DFT results

According to ωB97M-V/SMD//B3LYP-D4, the fourth intermediate in the aqueous cleavage of the Si-N bond of Si(NH2)3-N(CH3)SiH3 (a cluster model of SiCN) by water (3 further explicit waters, in pure water, associative path; at this point: adduct) has a WBI of the Si–N bond to the leaving group of 0.43, an intrinsic atomic orbital partial charge on the central silicon atom of 1.71 e and a net atomic charge of the leaving N from IAO population analysis of -0.79 e.
According to r2SCAN, an Se atom substituted for the As of an As dangling bond backed by one As, one Ga and one In, near the interface of Al₂O₃ on As-terminated In₀.₅Ga₀.₅As(001) (0.9 Å into the In0.5Ga0.5As from interface 1, the upper As-terminated (001) face of In0.5Ga0.5As against Al2O3) (remark: one site in one model; shallow levels aren't counted) has a lowest-energy charge state over the entire In₀.₅Ga₀.₅As bandgap of 0.00 e.
At the LDA on r2SCAN+rVV10 geometries level, an unsupported 6-cation-layer Hf₀.₅Zr₀.₅O₂ (101) slab cleaved from the tetragonal P42/nmc phase (indexed on a 3.6 × 3.6 × 5.2 Å cell, Hf and Zr in alternate planes, bare, doped with 2 Sc for Hf and 1 O vacancy per 45 Å² cell, dopants in the second cation layer) (remark: not checked against measurements; the doped film is only metastable) shows a solution energy of Sc taking up bixbyite Sc₂O₃ and giving off monoclinic HfO₂ of -0.071 eV per Sc and a vacuum-level offset of the doped film minus that of the undoped film (dopant-side face relative to the opposite face) of -0.89 eV.
According to LAK on r2SCAN geometries, an O atom (bonded to 3 In and 1 Zn; 3.62 Å from the defect) at an O vacancy (charge 0; the missing O was bonded to 3 In; nearest metals In at 1.9 Å, In at 2.0 Å, In at 2.5 Å, Zn at 3.0 Å and Zn at 3.1 Å) in amorphous In-Zn mixed oxide with a molar In-to-Zn ratio of 2:1 (remark: such values missed their lab check; a learned potential made the glass) has a ¹⁷O QCC (C_Q) of 3.45 MHz.
According to collision-limit rate theory on PW6B95-D3(BJ)//ωB97X-D3(BJ), the gas-phase proton-transfer reaction ZrHCl₃ + H₂ → ZrH₂Cl₂ + HCl (remark: the same calculation in ωB97M-V missed its lab check on rates; no saddle was found, and the real rate may be far lower) has a log10 k∞ at 100 °C (upper limit, k∞ in cm³ molecule⁻¹ s⁻¹) of -36.3, a log10 k∞ at 200 °C (upper limit, k∞ in cm³ molecule⁻¹ s⁻¹) of -30.3, a log10 k∞ at 300 °C (upper limit, k∞ in cm³ molecule⁻¹ s⁻¹) of -26.3 and a log10 k∞ at 400 °C (upper limit, k∞ in cm³ molecule⁻¹ s⁻¹) of -23.5.
At the HSE06 level, vacancy-mediated Ni diffusion on the Be sublattice in wurtzite BeO [P6₃mc, #186] (path: the lowest for long-range travel within one plane, charge -2) (remark: a rival form or path lies close; the supercell may bias an open shell's anisotropy; not checked against measurements) shows a slope of migration energy vs. tensile biaxial strain in the (001) plane of -136 meV/%, a lowest (signed) strain coefficient of the migration energy among orientations, under uniaxial tension along [100] of -117 meV/% and a max. dE_m/dε over orientations (uniaxial stress ∥ [100], tensile ε > 0) of 23 meV/%.
According to r2SCAN, 4H-SiC (P63mc) doped with cadmium to 1.3×10²¹ cm⁻³ (2.78% of the carbon sites) (periodic array of neutral dopants, site beside 4 Si (hexagonal), at the undoped r2SCAN lattice, site symmetry 3m, no spin-orbit coupling) (remark: not checked against measurements; another form is close in energy, and other methods may prefer it) has a vVB/vVB,0 after unfolding, at the one-hole-per-dopant energy of 0.91, a fraction of spectral weight preserved in the unfolded valence band at the energy that one hole per impurity atom would reach of 77 %, a share of the band on Cd in the valence band at the level that one hole per dopant would reach of 0.3 % and an undoped-host share of the valence band on the replaced atom at the Fermi level for one hole per dopant of 2.1 %.
At the r2SCAN+rVV10 level, free-standing Al₂O₃(2̄01) (θ parent phase, C2/m, thickness of 6 cation layers) (indexed on a 11.8 × 2.9 × 5.6 Å cell, 2×1 cell, with 2 HF taken up on each face per 41 Å² cell) (remark: not checked against measurements) shows an avg. bond length (cation layer no. 1 from the surface, top/bottom avg.) of 1.879 Å, an avg. bond length (cation layer no. 2 from the surface, top/bottom avg.) of 1.839 Å and an avg. bond length (cation layer no. 3 from the surface, top/bottom avg.) of 1.852 Å.
At the PBEsol ΔSCF on r2SCAN+rVV10 geometries level, an O atom (in CH5O3Si; bonded to 2 O) of the adsorbed product of the step O-SiH2Me* + O3 → O-SiHMe(OOOH)* (earlier: SiH3Me binds at O-H and loses H as H2) on (101) surface of α-cristobalite SiO₂ with a single-silanol density of 4.9 nm⁻² (coverage 0.61 per nm²) (remark: its lab check passed, but had no case like this; the product may have lower forms; less sure, as electrons probably drifted into a level that the hole pulls down) shows an O 1s core ionization energy (relative to the vacuum level of the surface with no adsorbate, calibrated using one experimental peak) of 540.82 eV and a ΔBE(O 1s) vs. the substrate peak of 2.88 eV.
At the PBEsol ΔSCF on r2SCAN+rVV10 geometries level, a surface In atom (bonded to 5 O, and to O of the adsorbate; 1.4 Å below the adsorbate-free surface's top heavy atom; one of 2 alike) beside the adsorbed product of the step O-H* + Ti(OiPr)4 → O-Ti(OiPr)3* + iPrOH on hydroxylated bixbyite In2O3(111), with 3.4 bridging OH per nm² (coverage 0.56 per nm²) (remark: its lab check passed, but had no case like this; its calibration, in a metal, may not carry over; the product may have lower forms) shows an In 3d5/2 core ionization energy (relative to the vacuum level of the surface with no adsorbate, calibrated using one experimental peak) of 448.34 eV.
According to RPBE//rev-vdW-DF2, the Si₂H₆ adsorbate on the Si termination of TaSi₂(101̄2) with an existing CH₃ adlayer (7.9 CH₃ nm⁻²) (1.53 nm² cell) (remark: the same calculation in rev-vdW-DF2 missed its lab check on clean surfaces; the surface itself rearranges; an adsorbed state may be short-lived; it may split as it lands; an adsorbate has partly split; the layer has a lower arrangement that the search missed; it binds differently on the clean surface) has a ΔE_ads relative to the clean surface (positive = weaker adsorption) of 0.66 eV.
At the r2SCAN level, oxygen-doped wurtzite AlN (6.25% of the anion sites) with 2.08% compensating cation vacancies ((0001) film at +3% biaxial strain, Al47N45O3 cell, uniform polarization reversal through the layered hexagonal structure) (remark: not checked against measurements) shows a polarization switching barrier of 202.6 meV per formula unit and a relative energy of the reversed state (initial state = 0, dopants not redistributed) of 0.0 meV per formula unit.
According to r2SCAN, molybdenum-doped rutile GeO₂ (P42/mnm), 4.17% Ge-site substitution, 1.5×10²¹ cm⁻³ (periodic array of neutral dopants, at the undoped r2SCAN lattice, no spin-orbit coupling) (remark: not checked against measurements) has an rms electron–defect scattering matrix element of the dopant multiplied by supercell volume Ω, for q = 0.73 Å⁻¹ at 1.54 eV from the conduction band edge of 39 eV Å³.
According to HISS, a Re substitutional on Sn in rutile tin dioxide [P42/mnm, No. 136] (spin state with total moment 0 μB for defect charge +3 and 1 μB for defect charge +2) has a configuration coordinate displacement ΔQ for the +3/+2 transition of 2.41 amu^½ Å and a maximum atomic displacement between charge states +3 and +2 of 0.11 Å.
At the r2SCAN level, a Si vacancy plus 3 H atoms near the interface of Si₄O₅N₂ on an Si(001) substrate (1.0 Å into the Si from interface 1) (remark: one site in one model; a nearby site is lower; a lower state of another sort isn't counted; not checked against measurements) shows a total binding energy with respect to 3 isolated H atoms (positive = stable), with the charge state held at -1 of 8.94 eV.
According to r2SCAN, an In atom (with a share of the trapped electrons; neighbours O at 2.13, 2.20, 2.21, 2.25 and 2.33 Å; nearest metal In at 3.02 Å; 2.36 Å from the defect) at an O vacancy holding one H (charge -1; as H on metal; the missing O was bonded to 4 In; nearest metals In at 1.7 Å, In at 2.3 Å, In at 2.4 Å, In at 2.7 Å and In at 3.2 Å) in amorphous In-Ga oxide (In:Ga = 3:1) (remark: a learned potential made the glass; it may ionize in a larger cell; metals trap two of the electrons, and in HSE06 such forms are almost never as stable as charge +1) has a gain ΔNs in sphere-integrated s-state occupation, referenced to the same atom in the defect-free system of 0.09.